Compound  Space group  Functional  Result
trigonal C8H2I3NO4Pb  P3_1  r2SCAN+rVV10 shifted to the HSE06 gap  long-wavelength refractive index 2.05; high-frequency dielectric constant 4.21; refractive index at 589 nm 2.13; Δn (long-wavelength limit) 0.309; Δn at 589 nm 0.361; Abbe value 18
monoclinic KNa7Pb2O7  P2_1/c  r2SCAN shifted to the HSE06 gap  long-wavelength refractive index 1.89; high-frequency dielectric constant 3.56; refractive index at 589 nm 1.99; Δn (long-wavelength limit) 0.044; Δn at 589 nm 0.018; absorption threshold for vertical transitions at α = 1 μm⁻¹ 1.88 eV